DFT results

When Y6Pt13Ga4 intermetallic (Im-3m, #229) (r2SCAN-optimized geometry) is calculated with r2SCAN + Boltzmann transport with a constant mean free path (remark: this method missed its lab check; the mean Hall coefficient's sign depends on the scattering that is assumed; the bands' parts of the mean Hall coefficient nearly cancel, so unequal scattering could change even its sign), the low-field Hall coefficient R0 at T = 295 K is 1.22 ×10⁻¹⁰ m³/C.